First-principles data

Task: estimate the r2SCAN+rVV10 result for an isolated Ta adatom on W(110) under 1.5% biaxial compressive strain.
Answer: distance to the closest W atom at the transition state for the easiest surface hop 2.47 Å, height above the topmost atom of the clean surface at the saddle point of the lowest-barrier hop 1.98 Å, Bader charge in the transition state (TS) of the easiest hop 0.35 e and adatom spin moment magnitude (Hirshfeld) at the lowest-barrier hopping saddle point 0.00 Bohr magnetons